Calculated properties

[r2SCAN meta-GGA] Ti₂RuAl (space group P4/mmm): Wulff-averaged surface energy = 1.94 J/m2, surface area fraction of the dominant form on the equilibrium crystal shape = 36.9 %, flatness of the Wulff construction = 1.14, elongation of the Wulff polyhedron = 1, sphericity Ψ of the equilibrium particle shape = 0.95, formation energy at a particle size of 5 nm = -0.317 eV per atom
[r2SCAN meta-GGA] ZrIrSn (space group P6̄2m): Wulff-averaged surface energy = 1.48 J/m2, surface area fraction of the dominant form on the equilibrium crystal shape = 61 %, flatness of the Wulff construction = 1.2, elongation of the Wulff polyhedron = 1, sphericity Ψ of the equilibrium particle shape = 0.94, formation energy at a particle size of 5 nm = -0.587 eV per atom
[r2SCAN meta-GGA] PbZrO₄ (space group P2/c): Wulff-averaged surface energy = 1.134 J/m2, surface area fraction of the dominant form on the equilibrium crystal shape = 24 %, flatness of the Wulff construction = 1.09, elongation of the Wulff polyhedron = 1.18, sphericity Ψ of the equilibrium particle shape = 0.93, formation energy at a particle size of 5 nm = -2.198 eV per atom
[DFT (PBEsol)] WC-type ZrTe (remark: with most of the surface rearranged): Wulff-averaged surface energy = 1.197 J/m2, surface area fraction of the dominant form on the equilibrium crystal shape = 60 %, flatness of the Wulff construction = 1, elongation of the Wulff polyhedron = 1.29, sphericity Ψ of the equilibrium particle shape = 0.96, formation energy at a particle size of 5 nm = -0.778 eV per atom
[r2SCAN meta-GGA] Sc₃AlSi₂ (space group Cmcm): Wulff-averaged surface energy = 1.307 J/m2, flatness of the Wulff construction = 1.12, elongation of the Wulff polyhedron = 1.1, sphericity Ψ of the equilibrium particle shape = 0.89, formation energy at a particle size of 5 nm = -0.524 eV per atom
[r2SCAN meta-GGA] La4As3 (space group I-43d), face: (3 1 0): Wulff-averaged surface energy = 0.93 J/m2, flatness of the Wulff construction = 1, elongation of the Wulff polyhedron = 1, sphericity Ψ of the equilibrium particle shape = 0.98, formation energy at a particle size of 5 nm = -1.336 eV per atom
[DFT (PBEsol)] Y₄Sb₃Se (space group Cmmm): Wulff-averaged surface energy = 0.594 J/m2, flatness of the Wulff construction = 1, elongation of the Wulff polyhedron = 1.07, sphericity Ψ of the equilibrium particle shape = 0.81, formation energy at a particle size of 5 nm = -1.232 eV per atom
[r2SCAN meta-GGA] Cu₂ZrTe₃ (space group C2/m): Wulff-averaged surface energy = 0.27 J/m2, surface area fraction of the dominant form on the equilibrium crystal shape = 44 %, flatness of the Wulff construction = 1.764, elongation of the Wulff polyhedron = 1.56, sphericity Ψ of the equilibrium particle shape = 0.78, formation energy at a particle size of 5 nm = -0.540 eV per atom
[r2SCAN meta-GGA] LiIrSn₂ (space group Fm3̄m) (remark: with most of the surface rearranged): Wulff-averaged surface energy = 0.39 J/m2, flatness of the Wulff construction = 1, elongation of the Wulff polyhedron = 1, sphericity Ψ of the equilibrium particle shape = 0.97, formation energy at a particle size of 5 nm = -0.218 eV per atom
[r2SCAN meta-GGA] Zr₂Ga (space group I4/mcm): Wulff-averaged surface energy = 1.817 J/m2, flatness of the Wulff construction = 1.06, elongation of the Wulff polyhedron = 1, sphericity Ψ of the equilibrium particle shape = 0.97, formation energy at a particle size of 5 nm = -0.243 eV per atom
[r2SCAN+rVV10] CaGaN (space group P4/nmm): Wulff-averaged surface energy = 0.88 J/m2, surface area fraction of the dominant form on the equilibrium crystal shape = 68 %, flatness of the Wulff construction = 1, elongation of the Wulff polyhedron = 1.35, sphericity Ψ of the equilibrium particle shape = 0.82, formation energy at a particle size of 5 nm = -0.781 eV per atom
[r2SCAN+rVV10] SrMgAg₂ (space group Pnma): Wulff-averaged surface energy = 0.804 J/m2, surface area fraction of the dominant form on the equilibrium crystal shape = 27 %, flatness of the Wulff construction = 1.03, elongation of the Wulff polyhedron = 1.13, sphericity Ψ of the equilibrium particle shape = 0.96, formation energy at a particle size of 5 nm = -0.033 eV per atom
[r2SCAN meta-GGA] Ti₃ZnN (space group Pm3̄m): Wulff-averaged surface energy = 2.14 J/m2, surface area fraction of the dominant form on the equilibrium crystal shape = 64.7 %, flatness of the Wulff construction = 1, elongation of the Wulff polyhedron = 1, sphericity Ψ of the equilibrium particle shape = 0.92, formation energy at a particle size of 5 nm = -0.744 eV per atom
[r2SCAN meta-GGA] Hf2TiN (space group P63/mmc): Wulff-averaged surface energy = 2.02 J/m2, surface area fraction of the dominant form on the equilibrium crystal shape = 37 %, flatness of the Wulff construction = 1, elongation of the Wulff polyhedron = 1.1, sphericity Ψ of the equilibrium particle shape = 0.95, formation energy at a particle size of 5 nm = -0.682 eV per atom
[r2SCAN meta-GGA] Sc₃Os₂Tl (space group P3̄m1) (remark: with most of the surface rearranged): Wulff-averaged surface energy = 1.53 J/m2, surface area fraction of the dominant form on the equilibrium crystal shape = 31 %, flatness of the Wulff construction = 1.034, elongation of the Wulff polyhedron = 1, sphericity Ψ of the equilibrium particle shape = 0.96, formation energy at a particle size of 5 nm = -0.146 eV per atom
[DFT (PBEsol)] PbCuF₄ (space group I4/mcm): Wulff-averaged surface energy = 0.35 J/m2, surface area fraction of the dominant form on the equilibrium crystal shape = 37 %, flatness of the Wulff construction = 1, elongation of the Wulff polyhedron = 1.02, sphericity Ψ of the equilibrium particle shape = 0.95, formation energy at a particle size of 5 nm = -1.877 eV per atom